Calculated properties

HSE06 predicts that Co3B (tricobalt boride) in I-42m has a net magnetic moment of 1.2 μB per atom. Experimentally, Co3B (Fe3C type, Pnma) has a saturation moment per atom of 0.84 μB (bulk magnetic measurements).